* LiHf2S4 in Fd-3m: r²SCAN root-mean-square Fermi velocity 3.46 10⁵ m/s, plasma frequency along a 2.81 eV, plasma frequency along b 2.81 eV, plasma frequency along c 2.81 eV
* CaTiO3 (calcium titanate) in Pbcm: DD-r2SCANH excess of the least direct gap over the band gap by DD-r2SCANH 0.07 eV